{"formula": "amorphous HfO2 at a coverage of 6.7 OH/nm² after conversion of one O-H* site to O-Mo(NMe₂)₃* by Mo(NMe₂)₄ with release of HNMe₂", "case": "reaction Mo(NMe2)3* + H2 → MoH(NMe2)2* + HNMe2, 1.19 nm² supercell", "xc": "r2SCAN+rVV10", "remark": "one patch of a glass that a learned potential made; the precursor's own reaction is doubtful", "Bader charge of the reacting Mo atom at the transition state [e]": 2.05, "Bader charge of the reacting N atom at the transition state [e]": -1.15}
{"formula": "bare TiN(100) slab", "case": "reaction Ru(EtCp)(NC4H4) → Ru(NC4H4)* + EtCp* (Ru(EtCp)(NC4H4) = (ethylcyclopentadienyl)(pyrrolyl)ruthenium), 1.16 nm² supercell", "xc": "r2SCAN+rVV10", "remark": "this method missed its lab check on barriers; crowded by its periodic images", "transition-state energy (relative to the separated reactants) [eV]": 0.01, "largest barrier from a minimum on the path itself [eV]": 2.61}